At the DFT (r2SCAN) level, a H_{i}-O_{i} pair in monoclinic HfO2 (q = -1, point group C1) shows a bond length H-O (at the defect) of 0.964 Å, a distance H···O (to the nearest acceptor that the defect's H faces) of 1.945 Å and a net spin moment of 0 μB.

At the HSE06 at r2SCAN's lattice level, a Mg_{Al}-H_{i} pair in alpha-Al2O3 (space group R-3c, #167) (q = +2, point group C1) shows a bond length H-O (at the defect) of 0.991 Å and a distance H···O (to the nearest acceptor that the defect's H faces) of 1.698 Å.